At the r²SCAN level, TaFeCoGa [F-43m, No. 216] shows an absolute local spin moment on Fe including SOC of 1.56 Bohr magnetons and an absolute local spin moment on Co including SOC of 1.25 Bohr magnetons. According to r2SCAN+rVV10, K3Cu2NpCl9 [C2/m] has an absolute local spin moment on Cu including SOC of 0.19 Bohr magnetons and an absolute local spin moment on Np including SOC of 3.16 Bohr magnetons. According to r2SCAN+U+rVV10, HgCo2Cl6 [C2/c, No. 15] has an absolute local spin moment on Co including SOC of 2.57 Bohr magnetons. At the r2SCAN+U level, FrUCl6 [R-3m] shows an absolute local spin moment on U including SOC of 1.02 Bohr magnetons.